Calculated properties

HSE run on InRu4Sc2Hf (#12) finished: volume = 16.3 Å³ per atom
HSE run on Al7NiTi4(0 0 1) (#71), 6.0 Å thick film finished: calculated band gap = 0.00 eV
GGA-PBEsol run on Co3Fe13 (#123) finished: formation energy = -0.01 eV per atom
HSE run on FeMnS3(0 1 0) (#11), 8.1 Å thick film finished: net magnetic moment = 1.08 μB per atom
GGA-PBEsol run on InPd2Y2 (#127), Li atom occupying a Pd lattice site (Li_Pd), 1/12 substitution finished: density of states within about 0.4 eV of the Fermi level = 0.612 states/eV per atom
mBEEF run on Au6SrBa2 (#162) (remark: doubtful: the average over energy may be far from the value at the Fermi level itself, and can even change the other way) finished: density of states within about 0.4 eV of the Fermi level = 0.338 states/eV per atom
HISS run on hexagonal TaB2 finished: calculated band gap = 0.00 eV [experiment: band gap 0 eV (metallic, no gap)]
r2SCAN+D3(BJ)-ATM+SOC run on InS (#166), sheet, 3L finished: ionization potential = 6.20 eV
r²SCAN run on Bi2SrLi4(11-20) (#166), 7.2 Å thick film finished: surface energy = 0.66 J/m²
r²SCAN run on Cd2Mg2Se3Te(11-20) (#160), 6.5 Å thick film finished: electron affinity = 3.51 eV
PBEsol+SOC run on InPd6Hf (#123), neutral In-on-Pd antisite defect (In_Pd) (next to 4 In and 8 Pd), 32-atom supercell, elemental reference states finished: formation energy = -0.15 eV
r²SCAN run on BaCuP2O7 (P-1), neutral O vacancy (site 6 of 7), 44-atom cell finished: largest spin moment on one atom = 0.738 μB
GGA-PBEsol run on V3Ti(1 1 0) (#63), 9.9 Å thick film finished: work function = 3.56 eV
r2SCAN+D3(BJ)-ATM run on ZnCu2IrSc4(10-10) (#166), 4.0 Å thick film finished: work function = 3.17 eV
vdW-DF3-opt1 run on Pd2LaCaAs2(11-20) (#164), 8.6 Å thick film finished: calculated band gap = 0.00 eV
DFT-LDA run on Co2Ti2Y (#139), Ni atom occupying a Co lattice site (Ni_Co), 1/10 substitution (remark: doubtful: it includes the strain energy of another functional's geometry) finished: substitution energy = -0.01 eV
DFT-LDA run on ZnTe (P63mc) (remark: doubtful: it includes the strain energy of another functional's geometry) finished: formation energy = -0.41 eV per atom [experiment: ZnTe (zincblende, F-43m): formation enthalpy -119.2 kJ/mol, or -0.6177 eV/atom (298 K)]
GGA-PBEsol run on ZnNi12Sb3 (#123), Ag atom occupying a Ni lattice site (Ag_Ni) (site 3 of 5), 8.33% Ag-doped finished: density of states within about 0.4 eV of the Fermi level = 0.783 states/eV per atom
HSE run on CrKO2(11-20) (#194), 4.6 Å thick film (remark: not the ground state) finished: largest spin moment on one atom = 2.659 μB
r²SCAN run on tetragonal Ru2Ge3, Tc atom occupying a Ru lattice site (Tc_Ru) (site 1 of 3), 1/16 substitution finished: lattice constant a = 5.746 Å, lattice constant c = 9.268 Å, mean distance from the doped site to its 6 nearest neighbours = 2.486 Å, change in volume per atom = 0.251 %
evGW0@r2SCAN run on NiCdRb2F6 (#225) (remark: not the ground state) finished: calculated widest gap near the Fermi level = 6.338 eV, calculated gap between filled and empty levels = 6.338 eV
GGA-PBEsol run on Zn4Cd4S3Se5 (#156), Ag atom occupying a Cd lattice site (Ag_Cd) (site 2 of 4), 25% Ag-doped finished: calculated widest gap near the Fermi level = 0.237 eV, calculated gap between filled and empty levels = 0.000 eV
r²SCAN run on SrKBr3(1 1 0) (#63), 12.6 Å thick film finished: surface energy = 0.31 J/m²
MS2 run on Sn3SiO8 (#156) finished: formation energy = -1.68 eV per atom